Relaxed structures from a DFT study of Ag on Si's site at the 90° Shockley partial in Si (Fd-3m)

They can include metastable forms and reference structures, such as a clean host or a free molecule. Learned potentials proposed many of the starting structures, and made any amorphous part.

The defect in the dipole's cell (AgSi575, charge +1), relaxed in r2SCAN:
576
Lattice="18.8602 -18.9094 0.0129 21.0645 18.9094 -0.0214 0 0 15.3992" pbc="T T T"
Si 19.639 -16.15 0.013
Si 21.828 -15.348 0.015
Si 15.065 -13.002 0.013
Si 21.738 -12.99 0.012
Si 17.288 -12.206 0.014
Si 23.923 -12.161 0.011
Si 10.548 -9.866 0.018
Si 17.26 -9.84 0.012
Si 23.9 -9.819 0.009
Si 19.487 -9.055 0.011
Si 19.519 -6.694 0.013
Si 26.131 -6.698 0.006
Si 8.261 -5.885 0.009
Si 15.071 -5.898 0.006
Si 21.747 -5.904 0.011
Si 28.345 -5.938 0.03
Si 15.17 -3.531 0.005
Si 21.852 -3.546 0.015
Si 3.681 -2.759 0.014
Si 17.445 -2.757 0.007
Si 24.087 -2.755 0.014
Si 17.744 -0.408 0.016
Si 1.08 0.397 0.016
Si 19.985 0.397 0.002
Si 20.261 2.747 0.011
Si 26.992 2.723 0.008
Si 34.002 2.7 0.011
Si 7.339 2.791 -0.001
Si 13.744 2.894 0.015
Si 22.509 3.544 0.015
Si 36.216 3.543 -0.001
Si 15.954 3.604 0.006
Si 29.354 5.834 0.032
Si 16.016 5.94 0.003
Si 22.618 5.902 0.008
Si 31.604 6.64 0.004
Si 18.227 6.709 0.002
Si 24.862 6.679 0.015
Si 24.894 9.045 0.005
Si 18.251 9.055 -0.002
Si 13.842 9.841 0.002
Si 20.458 9.848 -0.004
Si 27.13 9.824 0.013
Si 13.819 12.184 0.024
Si 20.425 12.203 -0.012
Si 27.106 12.201 -0.002
Si 22.633 12.994 -0.01
Si 22.538 15.352 -0.017
Si 28.399 -3.596 0.057
Si 30.6 -2.833 0.143
Si 3.347 -0.399 0.073
Si 7.629 0.428 0.069
Si 29.304 3.438 0.072
Si 13.35 0.612 0.263
Si 31.134 -0.618 0.8
Si 11.136 0.616 1.255
Si 33.358 -0.611 1.694
Si 11.721 -3.425 1.806
Si 10.578 2.867 1.758
Si 16.32 -16.148 1.933
Si 18.522 -15.347 1.938
Si 18.42 -12.991 1.936
Si 25.023 -12.961 1.921
Si 13.895 -12.257 1.938
Si 20.628 -12.2 1.935
Si 13.892 -9.864 1.93
Si 20.596 -9.844 1.933
Si 27.187 -9.823 1.906
Si 16.133 -9.064 1.939
Si 29.405 -9.103 1.924
Si 9.431 -9.041 1.945
Si 22.804 -9.045 1.935
Si 29.405 -6.786 1.933
Si 16.167 -6.688 1.942
Si 22.832 -6.695 1.935
Si 9.436 -6.637 1.93
Si 18.414 -5.909 1.939
Si 25.047 -5.913 1.929
Si 11.688 -5.824 1.869
Si 25.134 -3.562 1.94
Si 4.836 -3.537 1.944
Si 18.518 -3.545 1.944
Si 33.76 -2.905 1.923
Si 20.769 -2.753 1.938
Si 14.059 -2.701 1.909
Si 21.026 -0.4 1.937
Si 23.284 0.399 1.912
Si 37.685 0.398 1.876
Si 23.607 2.746 1.939
Si 4.074 2.76 1.93
Si 16.968 2.754 1.936
Si 32.726 3.382 1.932
Si 19.194 3.545 1.938
Si 6.225 3.606 1.903
Si 12.712 3.73 1.919
Si 32.718 5.799 1.924
Si 19.298 5.9 1.929
Si 25.98 5.881 1.94
Si 12.734 6.038 1.925
Si 14.948 6.742 1.923
Si 21.522 6.697 1.932
Si 8.341 6.765 1.86
Si 28.266 9.033 1.941
Si 14.953 9.072 1.924
Si 21.558 9.056 1.925
Si 17.155 9.844 1.92
Si 23.782 9.846 1.927
Si 17.121 12.186 1.913
Si 23.758 12.21 1.92
Si 19.311 12.988 1.911
Si 25.982 13.005 1.924
Si 19.212 15.339 1.898
Si 21.397 16.143 1.903
Si 21.066 18.499 1.9
Si 31.595 -6.017 2
Si 27.347 -2.789 1.968
Si 7.059 -2.707 1.954
Si 14.531 -0.373 2.01
Si 27.576 -0.431 1.951
Si 4.476 0.413 1.994
Si 16.751 0.4 1.964
Si 30.373 2.649 2.045
Si 25.894 3.51 1.952
Si 28.244 6.635 1.97
Si 31.586 -3.694 2.06
Si 6.79 -0.341 2.104
Si 29.76 0.355 2.374
Si 11.236 -0.342 3.464
Si 34.302 0.347 3.667
Si 9.466 3.68 3.693
Si 26.087 -9.075 3.838
Si 12.777 -9.031 3.847
Si 12.794 -6.631 3.825
Si 28.305 -6.047 3.85
Si 10.661 -2.649 3.754
Si 36.593 -0.418 3.772
Si 1.09 0.402 3.828
Si 26.501 0.372 3.84
Si 33.993 2.707 3.824
Si 13.685 2.784 3.827
Si 36.215 3.535 3.83
Si 15.994 5.905 3.849
Si 9.449 6.005 3.762
Si 11.642 6.767 3.848
Si 18.24 9.035 3.843
Si 20.447 9.836 3.848
Si 20.417 12.192 3.837
Si 27.148 12.251 3.848
Si 16.029 12.946 3.85
Si 22.622 12.985 3.84
Si 22.521 15.341 3.83
Si 18.12 16.143 3.826
Si 19.644 -16.148 3.862
Si 21.83 -15.344 3.866
Si 15.067 -13.009 3.856
Si 21.732 -12.994 3.86
Si 17.29 -12.213 3.859
Si 23.924 -12.197 3.856
Si 10.549 -9.87 3.864
Si 23.888 -9.855 3.855
Si 17.263 -9.848 3.859
Si 19.488 -9.061 3.858
Si 19.52 -6.702 3.859
Si 26.091 -6.748 3.851
Si 15.056 -5.87 3.865
Si 21.744 -5.907 3.859
Si 8.324 -5.804 3.864
Si 28.327 -3.741 3.863
Si 21.846 -3.552 3.86
Si 34.835 -3.623 3.866
Si 15.129 -3.493 3.872
Si 8.311 -3.388 3.853
Si 3.656 -2.767 3.857
Si 24.07 -2.76 3.86
Si 17.422 -2.743 3.871
Si 3.326 -0.408 3.859
Si 17.717 -0.393 3.931
Si 24.285 -0.406 3.856
Si 13.434 0.425 3.904
Si 19.983 0.399 3.893
Si 20.267 2.749 3.865
Si 26.981 2.701 3.9
Si 7.292 2.891 3.855
Si 22.515 3.546 3.863
Si 15.903 3.553 3.855
Si 29.355 5.828 3.922
Si 22.625 5.908 3.857
Si 31.608 6.635 3.857
Si 18.21 6.685 3.851
Si 24.87 6.692 3.86
Si 11.641 9.085 3.853
Si 24.909 9.065 3.852
Si 13.86 9.805 3.861
Si 27.151 9.858 3.861
Si 13.853 12.124 3.881
Si 30.462 -2.877 3.988
Si 29.316 3.432 3.99
Si 7.7 0.601 4.121
Si 29.889 -0.637 4.534
Si 9.904 0.605 5.123
Si 27.695 -0.623 5.571
Si 10.443 2.849 5.627
Si 11.712 -3.434 5.74
Si 33.451 -0.437 5.673
Si 37.712 0.398 5.694
Si 8.354 6.743 5.712
Si 21.11 18.509 5.736
Si 16.303 -16.154 5.78
Si 18.51 -15.356 5.787
Si 18.413 -12.998 5.788
Si 25.02 -12.948 5.794
Si 13.944 -12.205 5.782
Si 20.622 -12.209 5.787
Si 20.586 -9.854 5.786
Si 13.917 -9.83 5.77
Si 27.193 -9.834 5.757
Si 22.794 -9.063 5.78
Si 29.399 -9.074 5.786
Si 9.43 -9.049 5.791
Si 16.152 -9.048 5.782
Si 29.4 -6.753 5.791
Si 16.182 -6.681 5.779
Si 22.814 -6.717 5.784
Si 9.435 -6.646 5.786
Si 31.609 -6.026 5.807
Si 18.426 -5.906 5.783
Si 25.025 -5.949 5.776
Si 11.683 -5.833 5.764
Si 31.596 -3.709 5.833
Si 4.817 -3.551 5.777
Si 25.085 -3.615 5.784
Si 18.532 -3.547 5.785
Si 27.293 -2.907 5.768
Si 20.781 -2.751 5.787
Si 33.714 -2.803 5.758
Si 7.027 -2.709 5.769
Si 14.021 -2.695 5.821
Si 21.062 -0.402 5.807
Si 4.307 0.405 5.816
Si 23.298 0.405 5.8
Si 4.075 2.77 5.78
Si 16.953 2.752 5.788
Si 23.598 2.754 5.795
Si 19.188 3.538 5.787
Si 25.872 3.529 5.801
Si 32.865 3.51 5.782
Si 6.232 3.627 5.798
Si 12.657 3.582 5.754
Si 12.702 5.927 5.761
Si 19.295 5.897 5.78
Si 25.972 5.895 5.792
Si 32.788 5.883 5.774
Si 14.917 6.686 5.777
Si 21.522 6.689 5.782
Si 28.229 6.657 5.821
Si 14.944 9.022 5.781
Si 21.555 9.049 5.774
Si 28.26 9.046 5.794
Si 17.15 9.809 5.769
Si 23.78 9.836 5.777
Si 17.132 12.149 5.759
Si 23.75 12.201 5.767
Si 19.314 12.984 5.761
Si 25.972 12.994 5.769
Si 19.229 15.34 5.751
Si 21.413 16.146 5.758
Si 6.519 -0.375 5.88
Si 16.593 0.408 5.858
Si 30.643 2.68 5.882
Si 14.269 -0.334 5.952
Si 31.274 0.375 6.078
Si 9.81 -0.374 7.309
Si 10.409 -2.682 7.596
Si 36.735 -0.414 7.646
Si 26.775 0.332 7.575
Si 34.53 0.37 7.574
Si 9.462 3.674 7.586
Si 9.44 5.997 7.64
Si 19.637 -16.15 7.716
Si 21.826 -15.349 7.717
Si 15.074 -12.996 7.712
Si 21.736 -12.992 7.713
Si 17.295 -12.202 7.715
Si 23.921 -12.164 7.711
Si 10.551 -9.866 7.717
Si 17.264 -9.837 7.712
Si 23.897 -9.822 7.707
Si 12.787 -9.054 7.698
Si 19.489 -9.052 7.712
Si 26.105 -9.043 7.682
Si 12.816 -6.667 7.676
Si 19.521 -6.692 7.713
Si 26.126 -6.704 7.697
Si 8.26 -5.884 7.71
Si 15.073 -5.896 7.707
Si 21.748 -5.902 7.711
Si 28.34 -5.944 7.71
Si 28.388 -3.603 7.715
Si 34.828 -3.64 7.653
Si 8.185 -3.51 7.697
Si 15.172 -3.529 7.708
Si 21.852 -3.543 7.715
Si 3.681 -2.757 7.718
Si 17.448 -2.755 7.712
Si 24.086 -2.753 7.705
Si 17.752 -0.406 7.727
Si 24.457 -0.413 7.662
Si 1.076 0.396 7.729
Si 19.998 0.396 7.722
Si 20.263 2.747 7.716
Si 27.029 2.69 7.684
Si 34.024 2.703 7.704
Si 7.337 2.79 7.7
Si 13.743 2.894 7.717
Si 22.513 3.541 7.722
Si 36.231 3.549 7.698
Si 15.952 3.605 7.71
Si 29.37 5.814 7.731
Si 16.015 5.941 7.707
Si 22.619 5.901 7.712
Si 31.612 6.64 7.699
Si 11.643 6.74 7.681
Si 18.226 6.709 7.705
Si 24.863 6.677 7.718
Si 24.894 9.045 7.708
Si 11.643 9.064 7.686
Si 18.25 9.054 7.701
Si 13.856 9.803 7.705
Si 20.457 9.849 7.698
Si 27.129 9.828 7.717
Si 13.845 12.13 7.713
Si 20.425 12.204 7.691
Si 27.104 12.204 7.7
Si 16.032 12.934 7.67
Si 22.632 12.996 7.693
Si 22.538 15.354 7.688
Si 18.119 16.132 7.669
Si 30.609 -2.896 7.775
Si 3.343 -0.399 7.78
Si 7.624 0.426 7.769
Si 29.345 3.403 7.755
Si 13.348 0.612 7.965
Si 31.195 -0.659 8.193
Si 11.133 0.616 8.955
Si 33.345 -0.616 9.319
Si 11.721 -3.425 9.506
Si 10.576 2.868 9.459
Si 16.319 -16.149 9.639
Si 18.521 -15.347 9.642
Si 18.421 -12.99 9.638
Si 25.023 -12.958 9.622
Si 13.899 -12.258 9.636
Si 20.629 -12.199 9.636
Si 13.894 -9.864 9.63
Si 20.598 -9.843 9.634
Si 27.186 -9.818 9.605
Si 16.135 -9.063 9.639
Si 29.402 -9.092 9.623
Si 9.433 -9.043 9.643
Si 22.806 -9.043 9.634
Si 29.399 -6.767 9.627
Si 16.17 -6.686 9.643
Si 22.835 -6.694 9.634
Si 9.437 -6.638 9.63
Si 18.418 -5.907 9.641
Si 25.05 -5.911 9.623
Si 11.688 -5.825 9.569
Si 25.137 -3.561 9.629
Si 4.835 -3.535 9.646
Si 18.526 -3.543 9.647
Si 33.777 -2.899 9.592
Si 20.782 -2.751 9.642
Si 27.35 -2.79 9.632
Si 14.058 -2.702 9.61
Si 21.08 -0.402 9.643
Si 27.652 -0.448 9.607
Si 23.37 0.385 9.612
Si 37.687 0.398 9.614
Si 23.631 2.738 9.635
Si 4.074 2.761 9.632
Si 16.967 2.756 9.639
Si 32.744 3.379 9.622
Si 19.193 3.546 9.639
Si 25.923 3.486 9.634
Si 6.225 3.608 9.604
Si 12.71 3.73 9.621
Si 32.723 5.799 9.619
Si 19.298 5.901 9.631
Si 25.992 5.864 9.632
Si 12.734 6.038 9.628
Si 14.949 6.739 9.633
Si 21.521 6.697 9.633
Si 8.341 6.767 9.561
Si 28.269 9.026 9.638
Si 14.955 9.068 9.637
Si 21.557 9.057 9.626
Si 17.155 9.846 9.623
Si 23.781 9.846 9.628
Si 17.12 12.188 9.615
Si 23.757 12.211 9.622
Si 19.311 12.988 9.615
Si 25.981 13.007 9.626
Si 19.212 15.338 9.603
Si 21.397 16.144 9.61
Si 21.067 18.501 9.626
Si 31.61 -6.064 9.67
Si 31.623 -3.744 9.678
Si 7.058 -2.707 9.655
Si 14.53 -0.373 9.711
Si 4.476 0.414 9.699
Si 16.748 0.401 9.667
Si 30.421 2.591 9.737
Si 28.253 6.625 9.661
Si 6.79 -0.34 9.806
Si 29.89 0.237 9.815
Si 11.234 -0.342 11.163
Si 34.186 0.319 11.373
Si 9.467 3.684 11.394
Si 26.101 -9.052 11.537
Si 12.778 -9.034 11.546
Si 26.108 -6.716 11.549
Si 12.794 -6.633 11.525
Si 28.325 -5.993 11.549
Si 30.536 -2.908 11.549
Si 10.66 -2.65 11.454
Si 36.525 -0.423 11.482
Si 1.095 0.405 11.541
Si 33.972 2.692 11.528
Si 13.685 2.783 11.527
Si 36.201 3.523 11.535
Si 9.449 6.009 11.463
Si 11.641 6.774 11.548
Si 18.239 9.037 11.545
Si 24.912 9.059 11.547
Si 20.446 9.837 11.549
Si 20.415 12.193 11.541
Si 27.149 12.249 11.545
Si 16.022 12.954 11.549
Si 22.622 12.985 11.543
Si 22.519 15.341 11.534
Si 18.107 16.146 11.525
Si 19.647 -16.145 11.566
Si 21.833 -15.339 11.568
Si 15.058 -13.018 11.558
Si 21.737 -12.987 11.561
Si 17.284 -12.217 11.561
Si 23.931 -12.186 11.556
Si 10.55 -9.872 11.563
Si 17.262 -9.851 11.559
Si 23.898 -9.839 11.555
Si 19.489 -9.061 11.559
Si 19.526 -6.7 11.559
Si 15.056 -5.871 11.565
Si 21.753 -5.904 11.56
Si 8.324 -5.805 11.563
Si 28.358 -3.657 11.554
Si 34.818 -3.614 11.558
Si 15.13 -3.494 11.571
Si 21.864 -3.549 11.563
Si 8.312 -3.389 11.553
Si 3.655 -2.767 11.561
Si 24.1 -2.759 11.564
Si 17.424 -2.743 11.57
Si 3.329 -0.407 11.567
Si 17.726 -0.394 11.626
Si 24.386 -0.413 11.575
Si 13.431 0.425 11.602
Si 19.998 0.396 11.582
Si 26.655 0.358 11.573
Si 20.274 2.748 11.56
Si 27.007 2.704 11.598
Si 7.294 2.893 11.555
Si 22.525 3.541 11.554
Si 15.901 3.554 11.558
Si 29.366 5.812 11.608
Si 15.993 5.906 11.556
Si 22.63 5.904 11.552
Si 31.61 6.632 11.552
Si 18.208 6.688 11.553
Si 24.876 6.683 11.55
Si 11.637 9.096 11.553
Si 13.854 9.82 11.569
Si 27.152 9.856 11.555
Si 13.841 12.149 11.59
Si 29.333 3.407 11.664
Si 7.703 0.603 11.821
Ag 29.863 -0.57 12.168
Si 9.907 0.607 12.823
Si 10.445 2.852 13.326
Si 11.711 -3.436 13.439
Si 33.258 -0.468 13.382
Si 37.677 0.392 13.389
Si 8.356 6.752 13.412
Si 21.09 18.508 13.435
Si 16.294 -16.158 13.482
Si 18.504 -15.357 13.488
Si 18.411 -12.998 13.488
Si 25.023 -12.942 13.494
Si 13.929 -12.221 13.483
Si 20.622 -12.206 13.487
Si 13.909 -9.84 13.471
Si 20.591 -9.85 13.486
Si 27.194 -9.823 13.457
Si 9.43 -9.051 13.489
Si 16.146 -9.055 13.481
Si 22.801 -9.054 13.48
Si 29.398 -9.057 13.485
Si 16.179 -6.685 13.478
Si 22.827 -6.706 13.486
Si 29.391 -6.728 13.494
Si 9.435 -6.648 13.485
Si 31.582 -5.962 13.502
Si 18.426 -5.909 13.482
Si 25.042 -5.93 13.482
Si 11.682 -5.834 13.463
Si 4.82 -3.553 13.476
Si 25.121 -3.591 13.494
Si 31.561 -3.605 13.54
Si 18.535 -3.549 13.482
Si 27.344 -2.857 13.506
Si 20.787 -2.752 13.484
Si 33.711 -2.797 13.466
Si 7.029 -2.709 13.468
Si 14.019 -2.697 13.519
Si 27.707 -0.557 13.49
Si 21.072 -0.403 13.494
Si 4.317 0.408 13.516
Si 16.591 0.406 13.549
Si 23.315 0.404 13.484
Si 16.955 2.748 13.485
Si 4.079 2.773 13.48
Si 23.601 2.753 13.489
Si 19.19 3.538 13.48
Si 25.873 3.53 13.494
Si 32.836 3.482 13.487
Si 6.236 3.631 13.498
Si 12.658 3.584 13.453
Si 12.703 5.93 13.458
Si 19.296 5.897 13.477
Si 25.972 5.894 13.486
Si 32.766 5.866 13.477
Si 14.914 6.696 13.479
Si 21.524 6.688 13.477
Si 28.232 6.653 13.507
Si 14.937 9.038 13.488
Si 21.557 9.048 13.472
Si 28.261 9.042 13.485
Si 17.146 9.816 13.47
Si 23.782 9.833 13.473
Si 17.123 12.157 13.461
Si 23.753 12.198 13.464
Si 19.307 12.986 13.462
Si 25.974 12.992 13.467
Si 19.215 15.343 13.451
Si 21.402 16.146 13.458
Si 6.526 -0.374 13.58
Si 14.267 -0.335 13.648
Si 30.583 2.674 13.603
Si 31.07 0.365 14.059
Si 9.814 -0.373 15.009
Si 10.41 -2.682 15.295
Si 36.67 -0.419 15.324
Si 34.43 0.356 15.261
Si 9.464 3.676 15.285
Si 9.441 6 15.338
Si 12.784 -9.055 15.398
Si 26.108 -9.038 15.385
Si 12.815 -6.668 15.374
Si 34.807 -3.636 15.373
Si 8.186 -3.511 15.396
Si 24.39 -0.407 15.391
Si 26.674 0.377 15.373
Si 11.645 6.743 15.376
Si 11.641 9.068 15.382
Si 16.021 12.94 15.374
Si 18.102 16.134 15.37
